Compound; Symmetry; Functional; Directional harmonic mean hole mass ⟨1/mh*⟩⁻¹ [m₀]
GaCuPCl; R3m; RPBE; 0.393